DFT results

When Zn5In in Cmmm, no. 65 is calculated with r²SCAN, the plasma frequency is 11.57 eV, the rms Fermi velocity is 16.9 ×10⁵ m/s, the resistivity times mean free path is 6.35 ×10⁻¹⁶ Ω m², the lowest plasma frequency is 11.29 eV, the highest plasma frequency is 11.72 eV and the resistivity times mean free path along best axis is 6.19 ×10⁻¹⁶ Ω m².
We ran r2SCAN+rVV10 on Ba12RhPd5 in C2/m, no. 12 and found that its plasma frequency is 1.98 eV, its rms Fermi velocity is 4.40 ×10⁵ m/s, its resistivity times mean free path is 56.3 ×10⁻¹⁶ Ω m², its lowest plasma frequency is 1.46 eV, its highest plasma frequency is 2.21 eV and its resistivity times mean free path along best axis is 46.7 ×10⁻¹⁶ Ω m².
We ran r²SCAN on CaAuAl in P-62m, no. 189 and found that its plasma frequency is 4.73 eV, its rms Fermi velocity is 6.08 ×10⁵ m/s, its resistivity times mean free path is 15.1 ×10⁻¹⁶ Ω m², its lowest plasma frequency is 4.61 eV, its highest plasma frequency is 4.78 eV and its resistivity times mean free path along best axis is 14.1 ×10⁻¹⁶ Ω m².
When Y3Ir4Sn4 in Immm, no. 71 is calculated with r²SCAN, the plasma frequency is 3.23 eV, the rms Fermi velocity is 4.12 ×10⁵ m/s, the resistivity times mean free path is 21.3 ×10⁻¹⁶ Ω m², the lowest plasma frequency is 2.27 eV, the highest plasma frequency is 4.30 eV and the resistivity times mean free path along best axis is 12.2 ×10⁻¹⁶ Ω m².
When Sc5Zr4 in I4/mmm, no. 139 is calculated with r²SCAN, the plasma frequency is 1.91 eV, the rms Fermi velocity is 1.61 ×10⁵ m/s, the resistivity times mean free path is 23.7 ×10⁻¹⁶ Ω m², the lowest plasma frequency is 1.61 eV, the highest plasma frequency is 2.40 eV and the resistivity times mean free path along best axis is 16.2 ×10⁻¹⁶ Ω m².
When Zr3Pt2Ga4 in C2/m is calculated with r²SCAN, the plasma frequency is 2.56 eV, the rms Fermi velocity is 3.42 ×10⁵ m/s, the resistivity times mean free path is 28.8 ×10⁻¹⁶ Ω m², the lowest plasma frequency is 1.91 eV, the highest plasma frequency is 3.36 eV and the resistivity times mean free path along best axis is 17.2 ×10⁻¹⁶ Ω m².
We ran r²SCAN on TaFePd6 in P4/mmm, no. 123 and found that its plasma frequency is 2.09 eV, its rms Fermi velocity is 2.58 ×10⁵ m/s, its resistivity times mean free path is 34.4 ×10⁻¹⁶ Ω m², its lowest plasma frequency is 1.96 eV, its highest plasma frequency is 2.32 eV and its resistivity times mean free path along best axis is 29.2 ×10⁻¹⁶ Ω m².
When MnCoGe in Pnma, no. 62 is calculated with r²SCAN, the plasma frequency is 2.83 eV, the rms Fermi velocity is 5.04 ×10⁵ m/s, the resistivity times mean free path is 34.7 ×10⁻¹⁶ Ω m², the lowest plasma frequency is 2.63 eV, the highest plasma frequency is 2.93 eV and the resistivity times mean free path along best axis is 31.4 ×10⁻¹⁶ Ω m².
We ran r²SCAN on Ce2Co3Ge5 in Ibam and found that its plasma frequency is 1.88 eV, its rms Fermi velocity is 1.89 ×10⁵ m/s, its resistivity times mean free path is 38.1 ×10⁻¹⁶ Ω m², its lowest plasma frequency is 1.57 eV, its highest plasma frequency is 2.05 eV and its resistivity times mean free path along best axis is 30.3 ×10⁻¹⁶ Ω m².
We ran r²SCAN on Mg3CrH7 in Cmcm, no. 63 and found that its plasma frequency is 0.64 eV, its rms Fermi velocity is 1.77 ×10⁵ m/s, its resistivity times mean free path is 221 ×10⁻¹⁶ Ω m², its lowest plasma frequency is 0.39 eV, its highest plasma frequency is 0.74 eV and its resistivity times mean free path along best axis is 170 ×10⁻¹⁶ Ω m².
When Au8GeSb2 in C2/m, no. 12 is calculated with r²SCAN, the plasma frequency is 5.32 eV, the rms Fermi velocity is 8.55 ×10⁵ m/s, the resistivity times mean free path is 15.5 ×10⁻¹⁶ Ω m², the lowest plasma frequency is 4.40 eV, the highest plasma frequency is 6.09 eV and the resistivity times mean free path along best axis is 12.4 ×10⁻¹⁶ Ω m².
When YMg6Cu6 in Immm, no. 71 is calculated with r²SCAN, the plasma frequency is 4.54 eV, the rms Fermi velocity is 5.41 ×10⁵ m/s, the resistivity times mean free path is 14.2 ×10⁻¹⁶ Ω m², the lowest plasma frequency is 3.99 eV, the highest plasma frequency is 5.04 eV and the resistivity times mean free path along best axis is 11.9 ×10⁻¹⁶ Ω m².